rev-vdW-DF2//r2SCAN+rVV10 gives the reaction [C2H3O2]* + WF6 → F* + [C2H3O2]WF5 at a full inhibitor layer of acetic acid (bound by AcOH + OH* → C2H3O2* + H2O; 3.4 per nm²), less one molecule per cell, on a-SiO2 (4.1 OH/nm²) (1.45 nm² supercell) (remark: not checked against measurements; an unconfirmed saddle; one patch of a glass that a learned potential made; the slab has a lower form) a transition-state level, with the zero of energy at the separated reactants of 0.52 eV and an energy barrier with respect to the adsorbed state of 0.76 eV.
HSE06 ΔSCF on r2SCAN+rVV10 geometries gives a surface Al atom (bonded to 2 F and 2 O; 1.0 Å below the surface's top heavy atom) of amorphous Al2O3 with 7.2 F atoms/nm² (remark: its lab check passed, but had no case like this; one small patch, and a learned potential made the glass; the surface is metastable, as it has a lower form; its calibration, in a metal, may not carry over) an Al 2p3/2 ionization potential (IP, relative to vacuum, aligned to one experimental line) of 81.20 eV.
HSE06-D3(BJ)//r2SCAN+rVV10 with a CCSD(T) cluster correction gives the etch step (*N)2(*NH)SiCl + HF(g) → (*N)2SiClF···*NH2 (HF adding across the Si-N back bond (to *NH)) on β-Si3N4(0001) (NH2: 6.0 nm⁻², NH: 6.0 nm⁻²) (1.50 nm² surface cell) (remark: r2SCAN+rVV10 missed its lab check on barriers) a reaction barrier measured from the adsorbed initial state of 1.76 eV, a transition-state energy minus the sum of the isolated reactant energies of 1.07 eV and a ΔE‡_rev of 0.69 eV.
RPBE//rev-vdW-DF2 gives the reaction Al(N(CH3)2)Cl2* → Al(N(CH3)2)Cl* + Cl* on Al-terminated RuAl(100) an activation barrier relative to the adsorbed reactant of 0.42 eV and a TS energy vs. gas-phase reactant of -1.25 eV.
LAK on r2SCAN geometries gives a Zn atom (bonded to 3 O; to 4 O without the defect; 3.05 Å from the defect) at an O vacancy holding one H (charge -1; as H on metal; the missing O was bonded to 1 In and 3 Zn; nearest metals Zn at 1.7 Å, In at 2.0 Å, Zn at 2.3 Å, Zn at 3.1 Å and Zn at 3.2 Å) in low-density amorphous structure of InGaZnO4 at 4.75 grams per cubic centimetre (remark: such values missed their lab check; a learned potential made the glass; it may ionize in a larger cell; metals trap two of the electrons, and in HSE06 such forms are almost never as stable as charge +1) a ⁶⁷Zn quadrupole coupling constant (C_Q) of 49.6 MHz.
spin-polarized r2SCAN+rVV10 on geometries relaxed without spin predicts that a RuAl/Hf0.5Zr0.5O2/RuAl capacitor (polar Pca2_1 (001) film, (110) electrodes, short-circuited) (8 cation planes thick, ordered alloy, CsCl-type RuAl strained to fit the film, abrupt single-domain model, polarization counted from cubic fluorite, polarized from bottom to top, with one O vacancy in the outermost layer at the top interface, one per 79 Å², neutral cell) (remark: not checked against measurements) has a defect formation energy of the vacancy (chemical potential from O2 at 0 K, no correction applied) of 3.98 eV.
ωB97X-D3(BJ) predicts that gaseous B(SMe)3⁻ (doublet, anion of: tris(methanethiolato)borane) (remark: the ion is at best metastable) has a Hirshfeld partial charge on boron of -0.14 e, a least positive Hirshfeld charge on one methanethiolato ligand of -0.29 e, a most positive Hirshfeld charge on one methanethiolato ligand of -0.28 e, a Hirshfeld spin density on B of 0.52, a lowest Hirshfeld spin population on one methanethiolato ligand of 0.16 and a highest Hirshfeld spin population on one methanethiolato ligand of 0.17.
r2SCAN+rVV10 gives HfCp2Cl2 adsorbed on amorphous Si2N2O with 1.7 NH2, 3.4 OH and 3.4 NH per nm² (not dissociated, surface concentration 0.85E14 cm-2) (remark: one small patch, and a learned potential made the glass; the surface is metastable, as it has a lower form) a deformation energy of the substrate of 0.07 eV, a molecular deformation energy on adsorption of 0.02 eV, an adsorbate-surface interaction energy relative to the deformed fragments of -1.03 eV and an E_c^nl contribution to E_ads of -0.56 eV.